| Formula | Symmetry | Method | Formation enthalpy [eV/atom] |
|---|---|---|---|
| BiCe3K4Se8 | R-3m | r2SCAN+rVV10 | -1.75 |
| C14H12Br4 | P-1 | r2SCAN+rVV10 | -0.05 |
| PtPd4Ni5 | P4/mmm | DFT (r2SCAN) | 0.00 |
| PtMoVTi | F-43m | DFT (r2SCAN) | -0.49 |
| Na2MnOsO6 | I4/m | r2SCAN+U | -1.65 |
| PtBa3As | P2_1/c | r2SCAN+rVV10 | -1.01 |
| Bi3Sb2Te2 | C2/m | r2SCAN+rVV10 | -0.04 |
| PdCuSn | I4mm | DFT (r2SCAN) | -0.22 |
| Bi2La4N | I4/mmm | r2SCAN+rVV10 | -1.20 |
| TiInCuS4 | Imma | DFT (r2SCAN) | -0.98 |
| NpCCl | C2/m | r2SCAN+rVV10 | -1.34 |
| C8H8Cl2CuNO2 | P-1 | r2SCAN+rVV10 | -0.36 |
| La6O8Se | R-3 | DFT (r2SCAN) | -3.51 |
| Pt2Ca3As3 | Cmcm | DFT (r2SCAN) | -1.15 |
| PbN2Br2 | C2/m | r2SCAN+rVV10 | -0.61 |
| SnFeHf3 | P2_1/m | DFT (r2SCAN) | -0.19 |